First-principles data

olivine lithium tetrachlorozincate
functional: r2SCAN meta-GGA
Cl a-axis RMS displacement at 298 K: 0.143 Å
rms vibrational amplitude of Cl in the b direction at 298 K: 0.144 Å
rms displacement of Cl along c at 298 K: 0.129 Å

Cu3Mg2SbO6 (R-3c), free holes
functional: r²SCAN+SOC
remark: The undoped crystal's own electrons and holes change the coefficient by 10 μV/K or more up to 10¹⁸ per cm³ at 900 K, and the second set's often at heavier doping and lower temperature too. Those values hang on the gap, and on giving electrons and holes the same relaxation time. r2SCAN usually makes a gap too narrow. HSE06 gives these bands a gap of 2.50 eV
Seebeck coefficient α for a doping density of 1e+18/cm³ at 300 K: 810 uV/K
Seebeck coefficient α for a doping density of 1e+19/cm³ at 300 K: 612 uV/K
Seebeck coefficient α for a doping density of 1e+20/cm³ at 300 K: 415 uV/K
Seebeck coefficient α for a doping density of 1e+21/cm³ at 300 K: 228 uV/K

TlScSe2 (R-3m)
functional: r²SCAN+rVV10
average vibrational frequency of the thallium atoms: 44 cm^-1
average vibrational frequency of the scandium atoms: 191 cm^-1
average vibrational frequency of the selenium atoms: 131 cm^-1

BeZnSn2As4 (I-4), electrons
functional: r²SCAN+SOC
remark: The undoped crystal's own electrons and holes change the coefficient by 10 μV/K or more up to 10¹⁸ per cm³ at 900 K, and the second set's often at heavier doping and lower temperature too. Those values hang on the gap, and on giving electrons and holes the same relaxation time. r2SCAN usually makes a gap too narrow. HSE06 gives these bands a gap of 1.09 eV
Seebeck coefficient α for a doping density of 1e+18/cm³ at 900 K: -459 uV/K
Seebeck coefficient α for a doping density of 1e+19/cm³ at 900 K: -374 uV/K
Seebeck coefficient α for a doping density of 1e+20/cm³ at 900 K: -217 uV/K
Seebeck coefficient α for a doping density of 1e+21/cm³ at 900 K: -117 uV/K